Calculated properties

We ran rMS-RPBEl on Fe3AlGe2 (space group P6/mmm) (spins ferromagnetic) and found that its magnetization M is 0.8 μ_B/atom.
When Mn4Co5 (space group I4/mmm) (+3.6% uniaxial strain along [100]) is calculated with optPBE-vdW, the magnetization M is 2.3 μ_B/atom.
When Mo<sub>2</sub>CuZnO<sub>8</sub> (space group No. 2) (under 16 GPa) is calculated with r²SCAN0, the magnetization M is 0.1 μ_B/atom.
We ran DFT-r2SCAN on Ni<sub>7</sub>FeB<sub>4</sub> (space group No. 35) and found that its magnetization M is 0.2 μ_B/atom.
We ran r²SCAN-L on PtCo<sub>2</sub>Mo (space group No. 123) and found that its magnetization M is 0.4 μ_B/atom.
When Fe<sub>7</sub>Nb<sub>2</sub> (space group No. 69) is calculated with DFT-r2SCAN, the magnetization M is 1.5 μ_B/atom.
We ran DFT-PBEsol on AlSc<sub>3</sub>Cu<sub>2</sub>O<sub>8</sub> (space group No. 166) and found that its magnetization M is 0.1 μ_B/atom.
We ran SCAN on Fe<sub>5</sub>Ge (space group No. 164) and found that its magnetization M is 2.1 μ_B/atom.